We ran r2SCAN+rVV10 on Zr(NMe2)4 adsorbed on dried amorphous SiO2, with strained, exposed Si and 1.4 free OH per nm² (molecular adsorption, coverage 0.69 nm⁻²) (remark: this method missed its lab check; one small patch, and a learned potential made the glass; the surface is metastable, as it has a lower form) and found that its adsorption energy, defined as E(adsorbate/surface) − E(surface) − E(free adsorbate) is -3.93 eV.
We ran ωB97M-V//r2SCAN+rVV10 on HfI4 precursor or reactant on a fluorinated α-Al2O3(0001) surface with 15.3 bridging fluorine atoms per nm² (molecular adsorption, coverage 0.73 nm⁻²) (remark: not checked against measurements) and found that its adsorption energy, defined as E(adsorbate/surface) − E(surface) − E(free adsorbate) is -0.53 eV.